Calculated properties

* adsorbed CH3C(C)C(C)CH3 on Ru(0001): rev-vdW-DF2 d_min(C–Ru), adsorbate C to surface Ru 2.02 angstrom, maximum C-C bond length within the adsorbate 1.50 angstrom